Simulation summary

wurtzite-derived CdGeN<sub>2</sub> / HSE06 / formation energy 0.00 eV per atom
Sc2Zr3S5 [P-6m2], (10-12) surface / r2SCAN+rVV10 / surface energy 1.66 J/m²
monoclinic Ba<sub>2</sub>C<sub>3</sub> [C2/m, monoclinic] / HSE06 / calculated least direct gap 0.93 eV
tetragonal AlMn<sub>4</sub>Ti<sub>2</sub>Si [P4/mmm, tetragonal] / r²SCAN / volume 13.4 Å³ per atom